Calculations on the band of the Si-O stretch of O bonded to Hf and Si (mixed with the Hf-O stretch of O bonded to Hf and Si; motion of the slab's own bonds; one mode per cell) at the reacting site after the step O-HfCl3* + HCOOH → O-HfCl2(O2CH)* + HCl (earlier: HfCl4 binds at O-H and loses Cl as HCl) on alpha-cristobalite SiO2 (101) surface carrying 4.9 × 10¹⁴ single silanols/cm² (supercell cross-section 1.6 nm²) with rev-vdW-DF2 (remark: such values missed their lab check in r2SCAN+rVV10; the product may have lower forms) yield a harmonic frequency of 997 1/cm.